DFT results

Compound  Symmetry  Case  Functional  Remark  Result
TiTe2  -  sheet  DFT-LDA  doubtful  density of states within about 0.2 eV of the Fermi energy 0.486 states/eV per atom
InNaS  #123  -  GGA-PBEsol  -  density of states within about 0.2 eV of the Fermi energy 0.327 states/eV per atom; average Fermi velocity 6.153 10⁵ m/s
BePtS3  Cmcm  at 4 GPa  revPBE  doubtful  density of states within about 0.2 eV of the Fermi energy 0.099 states/eV per atom
TiTaAl6  #65  +3% biaxial (001) strain at constant perpendicular cell length  DFT-LDA  -  density of states within about 0.2 eV of the Fermi energy 0.301 states/eV per atom; E_strain 26.95 meV per atom; average in-plane normal stress (+ tensile, − compressive) 8.974 GPa